First-principles data

crystal	symmetry	method	calculated E_g [eV]
RbY3(CN2)5	P21/m	HSE	3.61
hexagonal thallium(I) orthovanadate	P6_3	HSE	3.41
monoclinic Y16MnGa15O48	Pm	r²SCANh	3.38
monoclinic Bi2Mg3O6	C2/m	DD-RSH-CAM with spin-orbit coupling	5.19
triclinic PbMgIn4Al4F30	P-1	HSE	5.35
rhombohedral CoSc3O6	R-3	HSE	4.54
tetragonal Cu2CdO4	I4_1/a	HSE	1.76
triclinic LiZn6RuMo16O56	P1	HSE	2.20
rhombohedral HfMo6S14Br6Cl6	R-3m	HSE	2.84
tetragonal BeGeP2	I-42d	evGW0	1.91
chalcopyrite GaAlAs2	I-42d	HSE06+D3	2.02
Zr3GeO7	P-1	r²SCANh	3.29
triclinic TiSiP2TeO12	P-1	r²SCAN+U+rVV10	3.35
orthorhombic LaCo2Al9	Cmc2_1	r²SCAN	0.00
tetragonal Zn5Te4Se	I-4	HSE	2.21
monoclinic MgNiPt4Zn4	Pm	r²SCAN	0.00